Simulation summary

Bis(ethylcyclopentadienyl)ruthenium adsorbed on a full inhibitor layer of 1,2,4-triazole (bound by triazole + OH* → C2H2N3* + H2O; 3.4 per nm²) on a-SiO2 with a surface OH coverage of 4.1 per nm² (cell footprint 1.45 nm²) was studied in r2SCAN+rVV10 (remark: one patch of a glass that a learned potential made; the slab has a lower form), where its nearest molecule-to-inhibitor H-H distance equals 2.17 angstrom, its height of the precursor's Ru relative to the undisturbed layer's topmost non-H atom equals 1.6 angstrom and its net Bader charge on the adsorbed molecule equals 0.02 e.